DFT results

Ca3TeO6 (P21/c) | r2SCAN+rVV10 | density: 4.44 g/cm³ | energy above competing phases: -75 meV/atom | cohesive energy: 5.31 eV/atom
V$_{9}$O$_{22}$ (P$\bar{1}$, No. 2) | r2SCAN+U | density: 3.53 g/cm³
zinc diselenide (P$\bar{4}$2$_{1}$m, No. 113) | r2SCAN+rVV10 | density: 5.14 g/cm³ | energy above competing phases: 100 meV/atom | cohesive energy: 2.81 eV/atom
TiAgF$_{6}$ (P$\bar{1}$, No. 2) | DFT (r2SCAN) | density: 4.04 g/cm³ | energy above competing phases: -6 meV/atom | cohesive energy: 4.37 eV/atom
Ga$_{8}$Ni$_{3}$Y$_{3}$ (Cm, No. 8) | DFT (r2SCAN) | density: 6.91 g/cm³ | energy above competing phases: 62 meV/atom | cohesive energy: 4.10 eV/atom | states at Fermi level: 0.44 per eV per atom
Al5P3Se3 (Pmm2) | r2SCAN+rVV10 | density: 3.15 g/cm³ | energy above competing phases: 6 meV/atom | cohesive energy: 4.25 eV/atom
Ca2GaGeN (P21/m) | DFT (r2SCAN) | density: 3.89 g/cm³ | energy above competing phases: -25 meV/atom | cohesive energy: 3.98 eV/atom
Hf4C3 (R-3m) | DFT (r2SCAN) | density: 12.51 g/cm³ | energy above competing phases: 36 meV/atom | cohesive energy: 7.85 eV/atom | states at Fermi level: 0.37 per eV per atom
defect chalcopyrite cadmium gallium telluride | r2SCAN+rVV10 | density: 5.66 g/cm³ | energy above competing phases: -16 meV/atom | cohesive energy: 2.93 eV/atom [measured: density 5.63 g/cm³ (defect chalcopyrite, 298 K)]
ZnNi$_{3}$Ti$_{2}$ (P$\bar{3}$m1, No. 164) | DFT (r2SCAN) | density: 7.35 g/cm³ | energy above competing phases: 28 meV/atom | cohesive energy: 4.52 eV/atom | states at Fermi level: 0.76 per eV per atom
GaCdAgTe$_{3}$ (Cc, No. 9) | r2SCAN+rVV10 | density: 5.88 g/cm³ | energy above competing phases: 21 meV/atom | cohesive energy: 2.86 eV/atom
In$_{2}$AsP (P$\bar{4}$m2, No. 115) | DFT (r2SCAN) | density: 5.14 g/cm³ | energy above competing phases: 6 meV/atom | cohesive energy: 3.14 eV/atom
Ti5Si2C3 (R-3m) | DFT (r2SCAN) | density: 4.46 g/cm³ | energy above competing phases: 13 meV/atom | cohesive energy: 6.46 eV/atom | states at Fermi level: 0.28 per eV per atom
AgZn2GaS4 (I-42m) | DFT (r2SCAN) | density: 4.42 g/cm³ | energy above competing phases: 10 meV/atom | cohesive energy: 3.36 eV/atom
VGdO$_{3}$ (Pnma, No. 62) | DFT (r2SCAN) | density: 7.40 g/cm³ | energy above competing phases: -64 meV/atom | cohesive energy: 6.69 eV/atom [measured: density 7.41 g/cm³ (perovskite, from unit-cell volume)]
Au2Be (I4/mmm) | optB86b-vdW | density: 15.58 g/cm³ | energy above competing phases: -8 meV/atom | states at Fermi level: 0.25 per eV per atom
potassium yttrium carbonate (C2/c, No. 15) | DFT (r2SCAN) | density: 3.17 g/cm³ | energy above competing phases: -46 meV/atom | cohesive energy: 6.05 eV/atom
InAuTi$_{6}$ (Pm$\bar{3}$, No. 200) | DFT-PBEsol | density: 7.48 g/cm³ | energy above competing phases: 0 meV/atom | states at Fermi level: 1.07 per eV per atom
Cu$_{2}$OF$_{2}$ (Fddd, No. 70) | r2SCAN+U | density: 4.14 g/cm³ | energy above competing phases: 70 meV/atom
triiron aluminide (Fm$\bar{3}$m, No. 225) | OFR2 | density: 7.02 g/cm³ | states at Fermi level: 0.78 per eV per atom [measured: density 6.72 g/cm³ (DO3, listed for Cr-containing Fe3Al (about 5% Cr, minor Mo, Nb, Zr, B))]
Ga$_{5}$V$_{2}$ (P4/mbm, No. 127) | revTPSS | density: 7.21 g/cm³ | states at Fermi level: 0.54 per eV per atom
trititanium pentoxide (C2/m, No. 12) | r2SCAN+U | density: 4.13 g/cm³ | energy above competing phases: 32 meV/atom [measured: density 4.24 g/cm³ (298 K)]
ScYSrTe$_{4}$ (Pnma, No. 62) | r2SCAN+rVV10 | density: 5.37 g/cm³ | energy above competing phases: 1 meV/atom | cohesive energy: 4.63 eV/atom
CuPd$_{3}$Ca$_{2}$ (R$\bar{3}$m, No. 166) | DFT (r2SCAN) | density: 7.04 g/cm³ | energy above competing phases: -29 meV/atom | cohesive energy: 4.02 eV/atom | states at Fermi level: 0.36 per eV per atom
Heusler GaVCo$_{2}$ | DFT (r2SCAN) | density: 8.47 g/cm³ | energy above competing phases: -101 meV/atom | cohesive energy: 4.56 eV/atom | states at Fermi level: 0.28 per eV per atom
Sr4Nb3O10 (I4/mmm) | DFT (r2SCAN) | density: 5.61 g/cm³ | energy above competing phases: 11 meV/atom | cohesive energy: 6.30 eV/atom | states at Fermi level: 0.24 per eV per atom
magnesium gallium selenide (I$\bar{4}$, No. 82) | r2SCAN+rVV10 | density: 4.53 g/cm³ | energy above competing phases: -8 meV/atom | cohesive energy: 3.59 eV/atom
chlorotrifluorosilane (Cmc2$_{1}$, No. 36) | r2SCAN+rVV10 | density: 2.34 g/cm³ | energy above competing phases: 8 meV/atom | cohesive energy: 4.64 eV/atom
Sr2BiOsO6 (C2/m) | DFT (r2SCAN) | density: 7.70 g/cm³ | energy above competing phases: 29 meV/atom | cohesive energy: 5.14 eV/atom
Hg$_{5}$TeSe$_{4}$ (P3m1, No. 156) | r2SCAN+rVV10 | density: 7.97 g/cm³ | energy above competing phases: 34 meV/atom | cohesive energy: 1.90 eV/atom | states at Fermi level: 0.03 per eV per atom
B2 RuGa (Pm-3m) | DFT (r2SCAN) | density: 10.52 g/cm³ | cohesive energy: 4.89 eV/atom | states at Fermi level: 0.877 per eV per atom
Zn4MnSe4S (Imm2) | DFT (r2SCAN) | density: 4.90 g/cm³ | energy above competing phases: 13 meV/atom | cohesive energy: 3.11 eV/atom